Computed values

r2SCAN on HSE06 geometries gives the arsenic–iron complex (As_N–Fe_Ga) in wurtzite gallium(III) nitride (space group P63mc) (charge +1, spin 2, about C3v symmetry, nucleus: Ga with 4 N at 1.92 to 1.98 Å, 2.85 Å from the atom with the most spin, mean of 3 alike) (remark: may be spin-contaminated; the isotropic part lacks core polarization; in a test radical the isotropic part was over 25% off the all-electron value) an isotropic ⁶⁹Ga hyperfine coupling a of 5.58 MHz and an axial ⁶⁹Ga hyperfine coupling b (A∥ = a + 2b) of 0.80 MHz.